Simulation summary

At the hybrid DFT (HSE06) level, the (110) surface of tetragonal Al3Cu4W (P4/mmm) (9.7 Å film) (remark: doubtful: it includes the strain energy of another functional's geometry) shows a surface energy of 1.28 J/m².